Simulation summary

DFT (r2SCAN) gives interstitial H in amorphous Sn-Zn-O with an Sn/Zn atomic ratio of 1/1 (realization no. 6 of the 155-atom cell, electron chemical potential at the CBM, atomic reference ½H2) (remark: a learned potential made the glass; not checked against measurements) a ΔE_f of the most stable configuration among the sites, q = +1 of -1.38 eV and a minimum formation energy across sites in the -1 charge state, excluding non-hydride configurations at -1 of 1.17 eV.